Calculated properties

MoCoSi2 [P4/mmm] / r2SCAN meta-GGA (remark: doubtful: it includes the strain energy of another functional's geometry) / enthalpy of formation -0.13 eV atom⁻¹